First-principles data

Formula & Symmetry & Case & Method & Remark & Result \\
\hline
OH⁻/N(CH3)4⁺-driven aqueous cleavage of the Si-N bond in the SiO_xN_y model cluster Si(OSiH3)(NH2)2-NHSiH3 & - & microsolvated by 3 additional H2O, c(preassociated etchant) = 1 mol/L, associative path & LC-ωPBE-D3(BJ)/SMD//B3LYP-D4 & this method missed its lab check; probably overstates the barrier, as another protonated group would leave first; ωB97M-V's Si-N barriers are far below those from measured etch rates & Gibbs energy of activation at 25 °C taken as the largest increase from the reactants or any preceding minimum on or off the reaction path 62.3 kJ/mol; log10 of the Eyring rate constant per bond (s⁻¹) at 25 °C and 1 M preassociated etchant 1.9 \\
B4 zinc oxide & - & N in an interstitial position, charge 0, spin 1/2, about Cs symmetry, nucleus: N with 1 O at 1.36 Å and 2 Zn at 1.93 to 1.94 Å, part of the defect and with the most spin & DD-PBE0 on HSE06 geometries & - & ¹⁴N Fermi contact hyperfine constant 30.5 MHz; ¹⁴N anisotropic hyperfine constant b (A∥ = a + 2b) 38.2 MHz; ¹⁴N quadrupole coupling constant e²qQ/h -5.87 MHz; Voronoi spin population of the atom 0.743 electrons \\
Sr-doped polar orthorhombic HfO2 (Pca2₁) with Sr on 6.25% of cation sites and charge-compensating vacancies on 3.12% of O sites & - & (111) film, -2% biaxial strain, Hf30Sr2O62 SQS cell, homogeneous polarization switching via Pbcm with O crossing the cation planes & r2SCAN meta-GGA & not checked against measurements & barrier height for polarization switching 140.5 meV per formula unit; ΔE between final and initial polarization states, E_final − E_initial, with dopants kept on their original sites 1.3 meV per formula unit; switched charge density along c divided by two (Ps) 63.9 μC/cm² \\
Ge(110):F with one F per top Ge & - & etch step Cl2(g) → Cl (on its neighbour Ge) + Cl (on the site's own Ge), with the surface's Ge-Ge (the named bond) parted (the first reaction of Cl2 near the Ge-Ge chain bond of (*Ge)(*GeF)GeF2; once the site has reacted with 1 F2), 1.36 nm² surface cell & rev-vdW-DF2//r2SCAN+rVV10 & r2SCAN+rVV10 missed its lab check on barriers; another bond may react more easily & activation energy from the adsorbed state 0.22 eV; transition-state energy relative to the separated reactants -0.07 eV; reverse activation barrier, Ea,rev 2.02 eV; maximum energy climb along the reaction path, from any state to a later one 0.22 eV \\
C2/m β-Ga2O3 with 8.33% Ta-for-Ga substitution (3.2×10²¹ dopants per cm³) & - & periodic neutral impurity centers of C1h symmetry, 6 O in the first coordination shell, pristine r2SCAN lattice vectors, non-SOC calculation & HSE06 on r2SCAN geometries & not checked against measurements; unreliable, as the coarse k-mesh may polarize the carriers falsely; dopant states pin the Fermi level, so the carrier count is an estimate & total magnetization per dopant atom 1.34 μB; local magnetic moment of Ta 0.96 μB; magnetization on the sites adjacent to Ta -0.01 μB \\
ZrB2 & P6/mmm & Ti migration by the vacancy mechanism, on Zr's site, paired with a vacancy of Zr & PBEsol on r2SCAN geometries & not checked against measurements; may not be converged with the cell's size & solute–vacancy binding energy (positive = attractive) 0.06 eV \\
CF2 adsorbed on F-terminated Si(111), with one F on each top Si atom & - & intact molecule, surface coverage 0.87 nm^-2 & r2SCAN+rVV10 & an idealized termination; at best metastable, as a reacted form is lower in r2SCAN+rVV10 & deformation energy of the substrate 0.13 eV; E(adsorbate in adsorbed geometry) − E(relaxed free adsorbate) 0.01 eV; interaction energy of adsorbate and substrate frozen in their adsorbed geometries -0.38 eV; nonlocal dispersion contribution to the adsorption energy -0.15 eV; change in zero-point vibrational energy on adsorption 0.05 eV; ω_max of the adsorbate (harmonic) 1236 1/cm \\
the reaction Ru(acac)2(CO)2* → Ru(CH3C(O)CC(CH3)O)(acac)(CO)2* + H* on Al-terminated RuAl(100) precovered with 4.3 C2H5 per nm² & - & 1.61 nm² cell, acac: acetylacetonate & optB88-vdW//rev-vdW-DF2 & the same calculation in rev-vdW-DF2 missed its lab check on clean surfaces' barriers & activation energy from the adsorbed reactant 0.48 eV \\
Sb2Te3 (antimony telluride) & - & PKA on the Te sublattice, tetradymite-type (R-3m), 3-fold Sb coordination of the PKA, 140 atoms, 0 K, r2SCAN+rVV10 lattice constants, PKA launched ~3° from the bond vector to one neighbour, 3° from the nearest PKA→neighbour bond vector, polar angle 53° from c, passing 0.2 Å from the Sb atom 3.0 Å along its path, one run with E_PKA = 35.7 eV & r2SCAN molecular dynamics & - & kinetic energy of the primary knock-on atom at 7.45 fs 34.54 eV; kinetic energy of the primary knock-on atom at 10.58 fs 32.54 eV; kinetic energy of the primary knock-on atom at 15.55 fs 24.99 eV; kinetic energy of the primary knock-on atom at 24.78 fs 3.72 eV; kinetic energy of the primary knock-on atom at 34.33 fs 0.37 eV; kinetic energy of the primary knock-on atom at 53.32 fs 0.56 eV \\
bixbyite In2O3 & Ia-3 & Al on In's site next to Zn on In's site, charge -1, on the In site with 6 O at 2.18 Å and the In site with 6 O at 2.13 to 2.23 Å & r2SCAN meta-GGA & - & Bader charge of one O atom 1.3 Å from the defect center -1.39 e; Bader charge of one O atom 1.4 Å from the defect center -1.39 e; Bader charge of one O atom 2.5 Å from the defect center -1.38 e; O QTAIM charge (single atom, 2.7 Å from the defect centre, lower-valued of 2 site types there) -1.38 e; q_Bader(O) for one atom 2.7 Å from the defect center (higher of 2 distinct values at this distance) -1.28 e; Bader charge of one O atom 2.8 Å from the defect center -1.28 e \\
In2O3:Mo (Ia-3, [Mo] = 4.8×10²⁰ cm⁻³, 1.56% of In sites) & - & periodic supercell, dopant charge state q = 0, site next to 6 O, undoped r2SCAN cell parameters, site point group -3, SOC not included & TASK on r2SCAN geometries & not checked against measurements; another form is close in energy, and other methods may prefer it; one dopant per cell can't show mixed charge states; dopant states pin the Fermi level, so the carrier count is an estimate & ratio of free-electron concentration to dopant concentration 0.09 \\
elementary step Al(CH3)3* → Al(CH3)2* + CH3* on NiAl(110) (Al/Ni termination) precovered with 5.3 CH3 per nm² & - & surface cell area 0.94 nm² & r2SCAN+rVV10//rev-vdW-DF2 & the same calculation in rev-vdW-DF2 missed its lab check on clean surfaces' barriers; the saddle has no imaginary mode on a rigid slab & activation energy of the reverse reaction from the separately adsorbed products 0.51 eV \\
zincblende gallium arsenide & - & Ti incorporated on the Ga sublattice, charge 0, spin 1/2, about D2d symmetry, nucleus: As with 3 Ga at 2.45 to 2.46 Å and 1 Ti at 2.51 Å, 2.51 Å from the atom with the most spin, mean of 4 alike & DD-PBE0 on HSE06 geometries & the isotropic part lacks core polarization & ⁷⁵As isotropic hfcc -41.0 MHz; axial component T of the As-75 hyperfine tensor (A∥ = a_iso + 2T) -4.43 MHz \\
3C-silicon carbide & No. 216 & Mn incorporated on the Si sublattice, 3C polytype, charge 0, spin 3/2, about Cs symmetry, nucleus: Mn with 4 C at 1.97 to 1.99 Å, part of the defect and with the most spin & HSE06 hybrid DFT & - & Voronoi spin population of the atom 3.360 electrons; PAW-sphere s spin population of the atom 0.027 electrons; integrated p spin density inside the atomic PAW sphere 0.015 electrons; d-projected spin magnetization within the atom's PAW sphere 3.218 electrons \\
amorphous oxide with a metal composition of In:Ga:Zn = 4:1:1 & - & O atom (neighbours Zn at 1.89 Å (which has 4 O), Zn at 1.96 Å (5 O), In at 1.98 Å (5 O); 2.5 Å from the defect) at an O vacancy with one H 3.7 Å away (charge -1; as H on metal; the missing O was bonded to 4 In; the metals nearest to the vacant site are Ga at 1.7 Å, In at 1.7 Å, In at 1.8 Å, In at 3.2 Å and Zn at 3.6 Å) & r2SCAN meta-GGA & such values missed their lab check; a learned potential made the glass; it may ionize in a larger cell; metals trap two of the electrons, and in HSE06 such forms are almost never as stable as charge +1 & C_Q(¹⁷O) -4.74 MHz; EFG asymmetry parameter η 0.85 \\
defect complex of Sn_In and F near the interface of amorphous HfO2 on amorphous In2O3 & - & depth in a-In2O3 = 0.3 Å, relative to interface 1 & HSE06 hybrid DFT & one site in one model; the glass itself may hold the carrier; includes a wider rearrangement of the stack; involves a charge at which the stack's own anions bond to each other; its depth differs with its charge; this method missed its lab check & (+2/0) charge transition level above the a-In2O3 VBM 1.14 eV \\
amorphous In-Zn-O (In:Zn = 1:1) containing one interstitial O2 molecule & - & charge 0, as a triplet O2 molecule, with O bonded to no metal, and O bonded to In at 2.41 Å, In at 2.62 Å & r2SCAN meta-GGA & a learned potential made the glass & length of the O-O bond 1.237 Å; highest harmonic wavenumber of the defect with the host atoms frozen 1345 1/cm; avg. Bader charge per atom of that O -0.15 e \\
rutile tin dioxide & - & N incorporated on the O sublattice neighboring N incorporated on the O sublattice, charge +2, C1 symmetry, local vibrational mode: the only one, mainly a stretch of N-N & r2SCAN meta-GGA & its lab check passed, but had no case like this & harmonic frequency 1324 1/cm; harmonic frequency with ¹⁵N substituted for ¹⁴N at both N atoms of the defect 1280 1/cm \\
the aqueous cleavage of the Si-Si bond of SiF3-Si(SiH3)3 (a cluster model of silicon) by OH⁻ & - & 3 further explicit waters, etchant at 1 mol/L, associative path & ωB97M-V/SMD//B3LYP-D4 & this method missed its lab check; the change with temperature is unreliable & log10 of the per-bond transition state theory rate in s⁻¹ at 80 °C in 1 M etchant 6.0 \\
product adduct in the gas-phase ligand-exchange reaction of SnCl2 with Ga(CH3)3 to give Sn(CH3)Cl and Ga(CH3)2Cl & - & singlet state & ωB97X-D3(BJ) & - & ΔS with respect to the free reactants at 298 K and 1 bar -170.9 J/(mol K); Cl–Ga distance for the extra bond between the two reactants 2.37 Å; MBO(Cl–Ga) for the additional bond between reactants 1 and 2 0.52; Hirshfeld fragment charge (first reactant) 0.01 e \\
amorphous In-Ga-Zn oxide (In:Ga:Zn = 2:1:2) & - & In atom (bonded to 5 O; to 6 O without the defect; 2.69 Å from the defect) at an O vacancy (charge +2; the missing O was bonded to 2 In, 1 Ga and 1 Zn; nearest metals Zn at 2.0 Å, Ga at 2.5 Å, In at 2.6 Å, In at 2.7 Å and Ga at 2.8 Å) & LAK on r2SCAN geometries & such values missed their lab check, which had only other elements; a learned potential made the glass & ¹¹⁵In quadrupole coupling C_Q (eQV_zz/h) -203 MHz \\
monoclinic HfO2 with a fluorinated (001) face carrying bridging fluorine at an areal density of 7.6 nm⁻² & - & N atom (bonded to O of the surface) of reacted NF3 (split into NO (with O from the slab, with no bond to the surface) and 3 × F (on Hf)), coverage 0.95 × 10¹⁴ cm⁻² & r2SCAN+rVV10 & one of several forms of this termination; the surface is metastable, as it has a lower form; other products may be lower & N–O bond length to the surface 1.10 Å; z − z(top heavy atom of the adsorbate-free surface) 1.5 Å \\
unpassivated GaSb(110) surface & - & etch step CH3F(g) → CH3 (on 1 Sb) + F (on 1 Ga) (CH3F breaking its C-F bond), 1.58 nm² surface cell & transition-state theory on HSE06-D3(BJ)//r2SCAN+rVV10 & not checked against measurements & log₁₀[r(1 Torr, 25 °C)/s⁻¹] for reaction from the gas phase (r per free site) -4.8; log₁₀[r(1 Torr, 250 °C)/s⁻¹] for reaction from the gas phase (r per free site) -2.0; log₁₀[r(1 Torr, 600 °C)/s⁻¹] for reaction from the gas phase (r per free site) -0.2; decadic logarithm of the barrier-crossing rate constant in s⁻¹ from the adsorbed state at 25 °C -0.6; decadic logarithm of the barrier-crossing rate constant in s⁻¹ from the adsorbed state at 250 °C 4.4; decadic logarithm of the barrier-crossing rate constant in s⁻¹ from the adsorbed state at 600 °C 7.1 \\
Gd-doped polar orthorhombic HfO2 (Pca2₁) with Gd on 6.25% of cation sites and charge-compensating vacancies on 1.56% of O sites & - & (001) film, +2% biaxial strain, Hf30Gd2O63 SQS cell, homogeneous polarization switching via Pbcm with O crossing the cation planes & r2SCAN meta-GGA & the same calculation in r2SCAN+rVV10 missed its lab check; real films switch at far lower fields & intrinsic coercive field for forward switching, from the steepest slope of the energy path 18.4 MV/cm; intrinsic switching field from the maximum slope of the energy path, backward 18.2 MV/cm \\